DFT results

formula; system; method; remark; result
NH2-functionalized α-cristobalite SiO2(101) (4.9 groups nm⁻²); inhibitor layer of butanethiol (bound by BuSH + NH2* → C4H9S* + NH3), slab cell with a surface area of 1.63 nm²; r²SCAN+rVV10; "this method missed its lab check on layers' densities and losses; the slab has a lower form; this layer may not form"; "reaction energy per added molecule (from 3.7 to 4.3 per nm²) -0.18 eV; reaction energy per added molecule (from 4.3 to 4.9 per nm²) -0.25 eV"
amorphous Al2O3 film surface with an areal OH density of 7.2/nm²; inhibitor layer of hexanethiol (bound by HexSH + OH* → C6H13S* + H2O), slab cell with a surface area of 1.11 nm²; HSE06-D3(BJ)//r²SCAN+rVV10; "r2SCAN+rVV10 missed its lab check on layers' densities and losses; one patch of a glass that a learned potential made; the slab has a lower form"; "reaction energy per added molecule (from 0 to 0.9 per nm²) -0.36 eV; reaction energy per added molecule (from 0.9 to 1.8 per nm²) -0.27 eV; reaction energy per added molecule (from 1.8 to 2.7 per nm²) -0.26 eV; reaction energy per added molecule (from 2.7 to 3.6 per nm²) -0.09 eV; reaction energy per added molecule (from 3.6 to 4.5 per nm²) -0.33 eV; reaction energy per added molecule (from 4.5 to 5.4 per nm²) 0.66 eV"
bare monoclinic HfO2(-111); ordered monolayer of the phosphonic acid C12H27O3P (R-PO(OH)2 → RPO3H* + H*, R = dodecyl, H* on a surface anion); BEEF-vdW on rev-vdW-DF2 geometries; "not checked against measurements; a small difference, which magnifies errors; at one density or more, a proton has passed between the heads, so the equation gives their average form; at one density or more, protons moved, so the layer isn't quite the equation's product"; reaction energy per added molecule (on going from 2.29 to 4.58 per nm², negative if favourable) -1.5 eV